Simulation summary

- Bi2Se3 (R-3c), (0001) surface, 9.7 Å film: HSEsol electron affinity 3.87 eV
- Hf2Ni2Si3 (P21/m), As substituting for Si (3-fold site), 1 in 12: DFT-r2SCAN N(E) within ~0.4 eV of EF 0.396 states/eV per atom